Within PBEsol on r2SCAN+rVV10 geometries, an Si_Hf + V_O complex at the (100)-plane 180° domain wall in Pca2₁ orthorhombic Hf0.5Zr0.5O2 (with the tetragonal pattern reversed and the polar layers in register, cations ordered in planes that alternate along c, charge 0, defect at (0, 0, 0) and (0.25, -0.25, 0.25) of the non-polar parent's cell, 3-fold O site, one defect per 51 Å² of wall, wall moving with oxygen crossing the cation plane) (remark: not checked against measurements) is found to have a ΔE‡ for motion of the undefected domain wall, same area of wall of 0.116 eV.